DD-PBE0 on HSE06 geometries gives a defect pair of an Al-on-Hf substitution and the Li interstitial in monoclinic HfO2 in P21/c, #14 (charge +1, spin 1/2, about C1 symmetry, nucleus: Al with 5 O at 1.82 to 1.95 Å and 1 Li at 2.41 Å, part of the defect, 1.9 Å from the atom with the most spin) a ²⁷Al quadrupolar coupling constant of 4.63 MHz and a ∫(ρ↑ − ρ↓) dV over the atom's Voronoi cell of -0.005 electrons. DD-r2SCAN predicts that a defect pair of a Zn-on-Al substitution and a vacant Al site in 2H-AlN (net spin 3 μB at charge -1 and 2 μB at charge -2) (remark: the spin is unsure; the pair isn't bound at some charges) has a mass-weighted atomic displacement between the relaxed -1 and -2 charge states of 1.17 amu^½ Å and a maximum ionic displacement between the -1 and -2 charge states of 0.13 Å. optB88-vdW//rev-vdW-DF2 predicts that dissociation of adsorbed cyclo[C(CH2CH3)CH2CH2CH2CH2] into cyclo[C(CH2CH3)CH2CH2CH2CH]* and H* on Rh(100) (remark: the same calculation in rev-vdW-DF2 missed its lab check) has a transition-state energy relative to the adsorbed reactant of 0.13 eV. r2SCAN+rVV10 predicts that the etch step (*Si)Si(OH)3 + H2O(g) → *SiH + Si(OH)4(g) (H2O breaking the last Si-Si back bond; once the site has reacted with 2 H2O) on Si0.5Ge0.5(100)-(2×1):H (one H per dimer atom) (at the Si that starts bonded to O at 1.63, O at 1.64, O at 1.64 and Si at 2.35 Å, whose 2.35 Å bond breaks, 1.22 nm² cell) (remark: one random arrangement of the alloy) has a Si-O distance at the transition state (a bond that the reaction forms) of 1.83 Å, a Si-H distance at the transition state (a bond that the reaction forms) of 2.96 Å, a scissile O–H bond length in the transition structure of 1.00 Å and a TS bond distance of the Si–Si bond cleaved in the reaction of 3.01 Å. DD-RSH-CAM gives Ge on Ti's site in rutile TiO2 in P42/mnm a trap level E_t − E_v (0/2+) of 0.90 eV and a trap depth E_c − E_t (0/2+) of 3.22 eV. r2SCAN gives Cu on Ga's site at the Ga core of the 30° Shockley partial in Ga1 Sb1 in F-43m, #216 (Burgers vector 1/6⟨112⟩, line along ⟨110⟩, glide plane (111), core structure: glide set, with its core atoms paired along the line, one defect per 17.3 Å of line) a nearest-neighbour distance of Cu in the bulk, charge state -2 of 2.51 Å and a Löwdin atomic charge on Cu in the bulk (q = -2) of 0.66 e. PBEsol + harmonic transition-state theory on rescaled r2SCAN geometries and vibrations gives Cl_i diffusion in Ni2 Si1 in Pnma, #62 (in the fastest direction, along [010]) (remark: not checked against measurements; the small cell strains the interstitial, raising its energy; the small cell strains the saddle, raising its energy; an unconverged hop may be higher; most of the impurity would be trapped at vacancies, so a measured diffusivity would be lower) a common logarithm of the diffusion constant in m² s⁻¹ at 100 °C of -14.6, a common logarithm of the diffusion constant in m² s⁻¹ at 400 °C of -11.0, a common logarithm of the diffusion constant in m² s⁻¹ at 800 °C of -9.3, a diffusion E_a (local Arrhenius slope, 400 °C) of 0.60 eV and a log₁₀[D₀/(m² s⁻¹)] at 400 °C of -6.4. r2SCAN+rVV10 gives the etch step (*O)3Si(OH) + HF(g) → (*O)2SiF(OH) + *OH (HF breaking the Si-O back bond, with a neighbouring group of the surface as the proton's relay) on OH-covered amorphous SiO2 (4.1 nm⁻²) (at a site where one Si atom starts bonded to O at 1.60, O at 1.63, O at 1.64, O at 1.64 Å, 1.45 nm² cell) (remark: one patch of a glass that a learned potential made; one site of one small amorphous model; the surface is metastable, as it has a lower form) a product-state length of the new Si-F bond of 1.57 Å, a length of the new O-H bond in the product (shorter of two) of 0.96 Å and a length of the new O-H bond in the product (longer of two) of 0.97 Å. r2SCAN+rVV10 predicts that the band of the C-O stretch of O bonded to C and two Mo (the 2nd highest in wavenumber of 3 such; one mode per cell) at the reacting site after the step Ru(dmbd)(CO)3 → Ru(dmbd)(CO)2* + CO* (dmbd = 2,3-dimethylbutadiene) on clean Mo(110) (1.1 nm² cell) (remark: not checked against measurements; the product may have lower forms) has a surface-normal component of the infrared intensity per cell of 4.3 km/mol. optB86b-vdW on r2SCAN geometries predicts that dissolved Ag in C1 Zr1 in Fm-3m, #225 (rich limits set by the pure elements or spontaneous vacancies, ignoring other compounds) (remark: the same calculation in r2SCAN missed its lab check; this route is in doubt) has an equilibrium activation energy for diffusion by the Zr vacancy mechanism, relative to its most stable site (Zr-rich limit) of 12.04 eV and an equilibrium activation energy for diffusion by the Zr vacancy mechanism, relative to its most stable site (C-rich limit) of 8.48 eV. CCSD(T)//ωB97X-D3(BJ) gives the gas-phase ligand-exchange reaction MoOF4 + BCl3 → MoOClF3 + BCl2F (remark: not checked against measurements; its basis overbinds saddles with such heavy atoms, so the barrier is probably too low) a TS enthalpy at 298 K relative to separated reactants (singlet pathway, step 1 of 2) of -1.5 kJ/mol. r2SCAN gives Cu on In's site at the In core of the Lomer edge dislocation in In1 P1 in F-43m, #216 (Burgers vector 1/2⟨110⟩, line along ⟨110⟩, glide plane (001), core structure: 5/7 ring, one defect per 16.7 Å of line) (remark: the crystal between the cell's cores is strongly sheared) a d_NN(Cu) at the dislocation core, q = +1 of 2.20 Å, a Löwdin charge on Cu at the dislocation core in charge state +1 of 0.78 e, a Hirshfeld-projected atomic moment of copper at the dislocation core for defect charge +1 of 0.25 μB, a distance r from the core center, most stable site, charge state +1 of 3.1 Å and an excess Voronoi cell volume in the defect-free core at its preferred segregation site (charge state +1) of 5.7 %.